Computed values

RbAuSe (Pmma, no. 51); r²SCAN+rVV10; occupation n_4p per Rb atom: 6.0; occupied Rb 4p band centre relative to the VBM: -11.37 eV; occupation n_5d per Au atom: 9.6; occupied Au 5d band centre relative to the VBM: -3.80 eV; occupation n_4p per Se atom: 4.9; occupied Se 4p band centre relative to the VBM: -2.43 eV
TiW3(PO4)6 (P1, no. 1); r²SCAN+U; occupation n_2p per O atom: 5.0; occupied O 2p band centre relative to the VBM: -4.88 eV
Fr2HfTe3O12 (R-3m); DFT-r2SCAN; occupation n_5d per Hf atom: 1.7; occupied Hf 5d band centre relative to the VBM: -3.11 eV; occupation n_5s per Te atom: 0.7; occupied Te 5s band centre relative to the VBM: -9.71 eV; occupation n_5p per Te atom: 1.3; occupied Te 5p band centre relative to the VBM: -5.57 eV
La2Rh3IrGa4 (P-4m2); DFT-r2SCAN; occupation n_5d per La atom: 1.9; band center ε_5d − EF of occupied La states: -2.82 eV; occupation n_4f per La atom: 0.2; band center ε_4f − EF of occupied La states: -1.91 eV; occupation n_4d per Rh atom: 8.4; band center ε_4d − EF of occupied Rh states: -2.47 eV
Sc4Nb2C3Bi3 (C2/c); DFT-r2SCAN; occupation n_3d per Sc atom: 1.9; occupation n_4d per Nb atom: 4.1; band center ε_4d − EF of occupied Nb states: -2.92 eV; occupation n_2p per C atom: 3.4; band center ε_2p − EF of occupied C states: -3.30 eV; occupation n_6s per Bi atom: 1.7
Th3P4-type U3As4; DFT-r2SCAN; occupation n_6d per U atom: 2.6; occupation n_5f per U atom: 2.9; band center ε_5f − EF of occupied U states: -0.69 eV; occupation n_4s per As atom: 1.4; band center ε_4s − EF of occupied As states: -10.43 eV; occupation n_4p per As atom: 3.4
La8Sb3Te4Se (R-3m, no. 166); r²SCAN+rVV10; occupation n_5d per La atom: 2.1; occupation n_4f per La atom: 0.2; band center ε_4f − EF of occupied La states: -2.05 eV; occupation n_5s per Sb atom: 1.5; band center ε_5s − EF of occupied Sb states: -9.35 eV; occupation n_5p per Sb atom: 3.7
C32H16I2N8Sn (P-1, no. 2); r²SCAN+rVV10; occupation n_5s per Sn atom: 0.9; occupied Sn 5s band centre relative to the VBM: -9.27 eV; occupation n_5p per Sn atom: 1.6; occupied Sn 5p band centre relative to the VBM: -5.87 eV; occupation n_2p per C atom: 2.7; occupied C 2p band centre relative to the VBM: -5.44 eV
Rh3PdIn4 (R-3m, no. 166); DFT-r2SCAN; occupation n_5p per In atom: 2.0; band center ε_5p − EF of occupied In states: -4.14 eV
BaPdAuBi2 (P21/m, no. 11); r²SCAN+rVV10; occupation n_5p per Ba atom: 6.0; band center ε_5p − EF of occupied Ba states: -13.84 eV; occupation n_4d per Pd atom: 9.4; band center ε_4d − EF of occupied Pd states: -2.82 eV; occupation n_5d per Au atom: 9.7; band center ε_5d − EF of occupied Au states: -4.71 eV
CuTaF6 (C2/m, no. 12); r²SCAN+rVV10; occupation n_3d per Cu atom: 9.8; occupied Cu 3d band centre relative to the VBM: -0.57 eV; occupation n_5d per Ta atom: 2.0; occupied Ta 5d band centre relative to the VBM: -7.87 eV; occupation n_2p per F atom: 5.5; occupied F 2p band centre relative to the VBM: -6.53 eV
CrSnVO6 (P42nm); r²SCAN+U; occupation n_3d per V atom: 2.8; occupied V 3d band centre relative to the VBM: -4.42 eV; occupation n_2p per O atom: 4.9; occupied O 2p band centre relative to the VBM: -3.39 eV